Computed values

r2SCAN run on Ca8Ir2Sn (space group C2) finished: rigidity modulus = 15.0 GPa, elastic modulus = 38.9 GPa, transverse contraction ratio = 0.29, volumetric mass density = 3.95 g/cm^3, B = 31.0 GPa, universal anisotropic index = 1.1
r2SCAN run on IrNb6W (space group Amm2) finished: elastic stiffness constant C44 = 55.7 GPa, elastic stiffness constant C55 = 110 GPa, elastic stiffness constant C66 = 66.5 GPa